harmonic transition-state theory on rev-vdW-DF2 run on reaction MoCp(CO)2(NO)* → Mo(cyclo[CCHCHCHCH])(CO)2(NO)* + H* on Mo(321) precovered with 10.8 H per nm², 1.67 nm² of surface per periodic cell (remark: this method missed its lab check on clean surfaces' barriers; may be too fast, as any rise to the separated fragments isn't counted) finished: log₁₀ of the reaction probability per gas-surface collision at 300 °C, without blocking by the layer = 0.0
r2SCAN on r2SCAN+rVV10 geometries run on clean (0001) surface of β-Si₃N₄, F atom (bonded to C; F-C 1.30 Å; one of 2 alike) of intact adsorbed hexafluorobutadiene, coverage = 0.67/nm2 (remark: the surface is metastable, as it has a lower form; at best metastable, as a reacted form is lower; less sure, as electrons probably drifted into a level that the hole pulls down) finished: Bader atomic charge q(F) in the core-hole final state, hole charge counted = 0.08 e, Bader electron gain ΔN of the adsorbate in response to core ionization (overestimates the transferred charge) = 0.25
RPBE on rescaled r2SCAN geometries run on Ru in P63/mmc, Si-Cl pair (Si on Ru's site and Cl off-centre on a vacant Ru site), 96-site supercell (remark: the same calculation in r2SCAN missed its lab check on indium's pairs in Cu and Ag; may include binding to the vacancy beside Cl; the interaction reaches far, so further shells and periodic images may matter) finished: binding energy (most stable structure identified, positive for attraction and negative for repulsion) = 0.292 eV
PBEsol ΔSCF on HSE06 geometries run on SiO₂ film on (11̄00)-oriented 4H-SiC, Si atom (bonded to 3 C at 1.87 to 1.99 Å; 1.9 Å from the defect's centre; 1.8 Å into the 4H-SiC from the interface) at a C vacancy (charge 0; 3.7 Å into the 4H-SiC from the interface) in a stack (remark: atoms' shifts narrowly missed their lab check; one small model of the interface; the frozen core made Si's shifts 12% too large in test molecules) finished: Si 2p binding energy shift with respect to the average in the interior of defect-free 4H-SiC = -0.47 eV, Si 2p ΔBE (initial-state part, ref. mean BE inside 4H-SiC without the defect) = 0.04 eV, final-state shift ΔE_final(Si 2p) vs. the mean line inside defect-free 4H-SiC = -0.51 eV
r2SCAN+rVV10//rev-vdW-DF2 run on reaction Ni(iPr-amd)2* → Ni(CH3CH(CH3)NC(CH2)NCH(CH3)CH3)(iPr-amd)* + H* on Ni/Si-terminated NiSi(111) precovered with 2.6 H per nm², 1.54 nm² cell, iPr-amd: N,N'-diisopropylacetamidinate (remark: the same calculation in rev-vdW-DF2 missed its lab check on clean surfaces' barriers; the layer rearranges into a higher form than its reference, and a lower one may exist; the barrier may be far too high, as the path may not begin at the reactant's lowest pose) finished: activation energy (Ea) relative to the adsorbed reactant state = 1.75 eV
r2SCAN run on amorphous gallium zinc oxide with an atomic Ga:Zn ratio of 1:1, O atom (bonded to 4 Zn; 3.75 Å from the defect) at an O vacancy (charge 0; the missing O was bonded to 3 Ga; nearest metals Ga at 1.5 Å, Ga at 1.9 Å, Ga at 2.1 Å, Zn at 3.2 Å and Zn at 3.6 Å) (remark: not checked against measurements; a learned potential made the glass; includes a lasting rearrangement of the glass; with the core hole its sign may differ) finished: initial-state O 1s core-level shift (CLS) from the mean O binding energy in the defect-free film = -0.17 eV, initial-state O 1s core-level shift (CLS) from the same atom's binding energy in the pristine structure = -0.03 eV
ωB97X-D3(BJ) run on TS for the homogeneous vapor-phase exchange of ligands that converts BHBr₂ and SiH₄ into BH₂Br and SiH₃Br, on the singlet surface finished: r(Si–Br) for the bond being formed = 2.50 Å, Si–Br Mayer bond order (forming bond) = 0.61
r2SCAN ΔSCF run on amorphous multicomponent oxide with In, Ga and Zn cations in a mole ratio of 1:1:2, O atom (of a hydroxyl; neighbours Zn at 2.00 Å (which has 4 O), Zn at 2.03 Å (4 O), Zn at 2.11 Å (4 O); H at 0.986 Å; 0.99 Å from the defect) at interstitial H (charge -1; as a hydroxyl; nearest metals Zn at 2.4 Å, Zn at 2.5 Å, Zn at 2.5 Å, Ga at 2.5 Å and Zn at 2.9 Å) (remark: a learned potential made the glass; it may ionize in a larger cell; metals trap two of the electrons, and in HSE06 such forms are almost never as stable as charge +1; without the cell's charged background, about 0.2 eV higher per unit of positive charge) finished: XPS chemical shift ΔEb of the O 1s level relative to its mean in the defect-free film = 0.67 eV
transition-state theory on HSE06//r2SCAN+rVV10 with r2SCAN+rVV10's prefactor run on single Na atom adsorbed on monolayer 1T-SnS₂ (remark: the same calculation in r2SCAN+rVV10 missed its lab check on barriers; the program warned about an electronic state; may depend on the cell and k-mesh) finished: jump rate per path along the easiest diffusion direction at 25 °C = 3.3e+10 s⁻¹, jump rate per path along the easiest diffusion direction at 100 °C = 7.9e+10 s⁻¹
r2SCAN+rVV10 run on Si(001)-(2×1):H surface, apart from the reacting sites, reaction Si3H8(g) → Si3H7* + H* (dissociative adsorption) at neighbouring atoms of two dimers in one row (bare Si and bare Si), cell cross-section 2.36 nm² parallel to the surface (remark: this method missed its lab check on barriers) finished: Ea (relative to the adsorbed state) = 0.10 eV, apparent barrier referenced to separated reactants = -0.47 eV, Ea,rev = 2.21 eV, effective energy barrier (largest climb from any state to any later state on the path) = 0.10 eV
r2SCAN run on 4H-SiC, H at an interstitial site paired with a Si monovacancy, Si(k) site, total magnetization 1 μ_B (q = -2) and 0 μ_B (q = -3) (remark: such values missed their lab check) finished: lattice relaxation energy in charge state -2, starting from the relaxed structure of charge state -3 = 0.30 eV, Huang–Rhys S of the final charge state -2 after a vertical transition at the geometry of charge state -3 = 4.1, energy of the effective phonon mode at charge -2, 1D configuration coordinate for the -2/-3 transition = 63 meV, lattice relaxation energy in charge state -3, starting from the relaxed structure of charge state -2 = 0.36 eV, Huang–Rhys S of the final charge state -3 after a vertical transition at the geometry of charge state -2 = 4.6, energy of the effective phonon mode at charge -3, 1D configuration coordinate for the -2/-3 transition = 69 meV
rev-vdW-DF2 run on RhCl(CO)(ads) on O-precovered Rh(211) with an O areal density of 15.0 × 10^14 cm⁻², 1.07 nm² of surface per periodic cell (remark: this method missed its lab check on clean surfaces; the surface itself rearranges; the layer rearranges into a higher form than its reference, and a lower one may exist; the search may have missed a lower arrangement of the layer) finished: reaction energy of formation from solid rhodium and the gases CH₄, H₂O, HCl and H₂ = 1.27 eV
r2SCAN on r2SCAN+rVV10 geometries run on bare Pd(111), surface Pd atom (bonded to 9 Pd, and to O of the adsorbate; 0.1 Å above the adsorbate-free surface's top heavy atom) beside intact adsorbed HCOOH, coverage 0.95 per nm² finished: Bader effective charge of palladium in the ground state = 0.13 e, Bader atomic charge q(Pd) in the core-hole final state, hole charge counted = 0.28 e
PBEsol on r2SCAN geometries run on WC in No. 187, In diffusing by the vacancy mechanism, C-site substitutional–vacancy pair, vacancy also on the C site (remark: not checked against measurements; an upper bound; activation energies built on it missed their lab check) finished: migration energy in the (001) plane = 3.19 eV, upper bound on the 3D migration barrier = 5.23 eV, highest saddle-point energy for solute jumps, relative to the most stable solute–vacancy pair = 2.34 eV
HSE06 run on alpha-quartz GeO₂, Si substituting for Ge paired with Al substituting for Ge, charge +1, spin 1, about C1 symmetry, nucleus: O with 1 Si at 1.70 Å and 1 Al at 1.82 Å, 2.87 Å from the atom with the most spin finished: ¹⁷O HFC principal value Aii (lowest in magnitude) = 34.7 MHz, ¹⁷O HFC principal value Aii (second largest in magnitude) = 35.3 MHz, ¹⁷O principal hyperfine coupling constant (largest in magnitude) = -141 MHz, core contribution to the ¹⁷O Fermi contact term = 49.1 MHz
r2SCAN run on TiAlN₂ in No. 141, S hopping between interstitial positions, kick-out ground state (S substituting for N, the N ejected), highest-energy transition state of the three-dimensional diffusion network, 2 N, 1 Al and 1 Ti neighbours of S, Al atoms pushed off their sites (remark: rough, from a coarse k-mesh) finished: defect relaxation volume = 22.6 Å^3